Calculated properties

LDA run on hexagonal Mn3Ir in P63/mmc, (10-10) slab, 13.3-Å-thick slab (remark: doubtful) finished: calculated band gap Eg = 0.00 eV [expt.: bulk Mn3Ir (L12 (AuCu3 type), Pm-3m): band gap = 0 eV (metallic, no gap)]
PBE+D3(BJ) run on trigonal HfAsI in P3m1, neutral arsenic vacancy, 27-atom supercell, -1% in-plane biaxial strain, (0001)-oriented in the ordered crystal's frame finished: mean outward relaxation of the nearest neighbours around the defect = 0.008 angstrom, maximum change in position of a host atom = 0.080 angstrom
PBE run on L12 AgPt3 in Pm-3m finished: DOS near EF (about ±0.2 eV) = 0.907 states/eV per atom, mean Fermi speed = 4.303 10⁵ m/s
Stillinger-Weber (force field) run on Cd4STe3 in Pmm2 finished: Debye temperature derived from elastic moduli = 210.5 K
LDA run on trigonal MgCdTe2 in P3m1, (11-20) slab, 9.1-Å-thick slab finished: IP = 5.87 eV
PBE+D3(BJ) run on CuSnO2 in P4mm, Sb substituting for Cu, 1 in 8 finished: DOS near EF (about ±0.4 eV) = 0.273 states/eV per atom
PET-OMat-S (machine-learned potential) run on rhombohedral CdHgSeTe in R3m, (11-20) slab, 6.7-Å-thick slab finished: surface energy per unit area = 0.17 J/m²
optB88-vdW run on tetragonal Y2Pd2Pb in P4/mbm, (100) slab, 11.6-Å-thick slab finished: work function = 3.40 eV
PBE+D3 run on monoclinic GaInO3 in Cm (remark: doubtful: it includes the strain energy of another functional's geometry) finished: formation enthalpy = -1.67 eV atom⁻¹
LDA run on monoclinic CdGeI4 in Pm, 2D sheet, 1-layer finished: IP = 5.79 eV
r2SCAN+SOC run on tetragonal LaAgAl3 in I4mm finished: DOS near EF (about ±0.2 eV) = 0.258 states/eV per atom
LDA run on NaCl-type SrO, (110) slab, 7.2-Å-thick slab finished: average nearest-neighbor distance = 2.354 angstrom, film thickness t from the outermost nuclear positions = 5.250 angstrom, shortest nearest-neighbor distance = 2.346 angstrom